a-InGaZnO4 model prepared by cooling at 3 K/ps, nearest metal to an H on metal at an O vacancy holding two H (charge 0)
functional: HSE06 ΔSCF on r²SCAN geometries
remark: not checked against measurements; a learned potential made the glass; some sites include a lasting rearrangement of the glass
Eb(In 3d, highest of 5 In sites) − Eb(In 3d, defect-free film mean): 0.51 eV
dispersion (1 s.d.) of indium 3d core-level shifts among the 5 such sites occupied by indium: 0.32 eV